DFT results

crystal, symmetry, method, remark, result
ScAlTeO6, P-31c, r²SCAN, -, energy above the hull (EAH) 24 meV atom⁻¹; cohesive energy 5.51 eV per atom; crystal density 5.04 g/cm^3; E_form (SOC) -2.507 eV per atom
Mg2Zn3Sn, P63/mmc, r²SCAN, -, unscreened Drude plasma frequency ħω_p 5.88 eV; lowest bare plasma energy over all polarisations 4.71 eV; first (lowest) plasmon energy 12.21 eV; localized surface plasmon resonance quality factor −ε1/ε2 at 633 nm 0.52; solar absorptance αs (opaque) 30 %; daylight transmittance of a 10 nm film 13 %
CsRbI2 (cesium rubidium iodide), P4/mmm, HSE06, -, theoretical band gap Eg 4.75 eV
RbCr3S3 (rubidium chromium sulfide), P63/m, r²SCAN, -, EFG tensor eigenvalue Vzz for Rb 2.69 ×10²¹ V/m²; quadrupole asymmetry parameter for rubidium 0.00; size of the Rb NMR quadrupolar coupling CQ 8.68 MHz; max. NQR freq. (Rb) 4.34 MHz; EFG tensor eigenvalue Vzz for Cr -2.61 ×10²¹ V/m²; quadrupole asymmetry parameter for chromium 0.80
Er3Si3O10F, P21/c, r²SCAN, -, distance between the nearest silicon and oxygen atoms 1.61 angstrom; distance between the nearest erbium and fluorine atoms 2.20 angstrom; distance between the nearest erbium and oxygen atoms 2.20 angstrom
CuNaKP2O7, P21/c, r²SCAN, -, formation energy -2.19 eV per atom
YAuGa3, I-4m2, r²SCAN, -, width of the energy range where the principal components of Re ε differ in sign 0.11 eV; avg. Im ε_inter for λ from 800 to 2500 nm 38
Co2Ga5 intermetallic, P63/mmc, r²SCAN, -, interband ε2 at 3 eV 17; interband ε2 at 5 eV 16
Au6ZnIn intermetallic, P4/mmm, r²SCAN, -, reflectivity at 450 nm 55 %; reflectivity at 550 nm 64 %; reflectivity at 633 nm 71 %; reflectivity at 650 nm 72 %
Pb2Pt3O8, C2/m, r²SCAN with spin–orbit coupling, -, band gap Eg including spin-orbit coupling (r2SCAN) 1.11 eV
HfMoC2 (hafnium molybdenum carbide), R3m, r²SCAN, -, average net Bader charge per Hf atom 1.99 e; average net Bader charge per Mo atom 1.37 e; average net Bader charge per C atom -1.68 e
Ba2ReO5(OH), Cm, r²SCAN, -, theoretical minimum direct band gap with spin-orbit coupling 2.95 eV
LaScPt2, R-3m, r²SCAN, "metallic, and in good metals electrons carry most of the heat", Pugh's ductility index (B/G) 2.93; longitudinal sound velocity 3.59 km/s; sound velocity vT (shear mode) 1.74 km/s; average sound velocity 1.95 km/s; Debye temperature TD 206 K; minimum lattice contribution to the thermal conductivity 0.49 W/m·K
Fe2Co13, P-1, r²SCAN, -, K0 205 GPa
WRu5Si4 (tungsten ruthenium silicide), P4/mmm, r²SCAN, -, average net Bader charge per W atom 0.67 e; average net Bader charge per Ru atom -0.80 e; average net Bader charge per Si atom 0.84 e
monoclinic aluminum orthoniobate, C2/m, r²SCAN with spin–orbit coupling, -, spin splitting of the valence band 0.00 meV; VB spin-splitting coefficient α 0.00 eV Å; spin-orbit-induced spin splitting in the conduction band 0.00 meV; SOC-induced spin-splitting parameter α (conduction band) 0.00 eV Å
ZrAuIn intermetallic, P63/mmc, r²SCAN, -, distance between the nearest gold and indium atoms 2.73 angstrom; smallest zirconium–zirconium separation d_min 3.11 angstrom
ZrNb2AlB8 (zirconium niobium aluminum boride), P6/mmm, r²SCAN, -, K0 242 GPa
NbVAl intermetallic, Imma, r²SCAN, -, size of the V NMR quadrupolar coupling CQ 3.58 MHz; max. NQR freq. (V) 0.751 MHz; EFG tensor eigenvalue Vzz for Al -2.54 ×10²¹ V/m²; quadrupole asymmetry parameter for aluminum 0.98; size of the Al NMR quadrupolar coupling CQ 9.00 MHz; max. NQR freq. (Al) 2.39 MHz
CuAu-ordered Ga2AsP, P-4m2, r²SCAN, -, band center ε_4p − E_VBM of occupied As states -2.95 eV; n(P 3p) per atom summed over filled states 3.7; band center ε_3p − E_VBM of occupied P states -3.28 eV
ScAu8Ga2 intermetallic, C2/m, r²SCAN, -, N(EF) with SOC 0.19 per eV per atom
Sc2SiS, R-3m, r²SCAN, "metallic, and in good metals electrons carry most of the heat", Pugh's ductility index (B/G) 1.79; longitudinal sound velocity 6.77 km/s; sound velocity vT (shear mode) 3.83 km/s; average sound velocity 4.26 km/s; Debye temperature TD 474 K; minimum lattice contribution to the thermal conductivity 1.1 W/m·K
RbAg2F5 (rubidium silver fluoride), C2/c, r²SCAN, -, EFG tensor eigenvalue Vzz for Rb -3.38 ×10²¹ V/m²; quadrupole asymmetry parameter for rubidium 0.05; size of the Rb NMR quadrupolar coupling CQ 10.9 MHz; max. NQR freq. (Rb) 5.46 MHz
Ca4AsSe2Cl, I4/mmm, r²SCAN+rVV10 shifted to the HSE06 gap, -, ordinary index no at 589 nm (E ⊥ c) 2.50; refractive index at 589 nm for light polarized along c 2.64